Simulation summary

optB88-vdW predicts that a neutral ruthenium vacancy in Ru2CaP2 (space group I4/mmm) (25-atom cell, from the pure elements) (remark: doubtful: it includes the strain energy of another functional's geometry) has a formation enthalpy of 1.4 eV.
HSE gives the Tl2MgCl4 (010) surface (space group C2/m) (9.5 Å film) an electron affinity (EA) of 2.7 eV.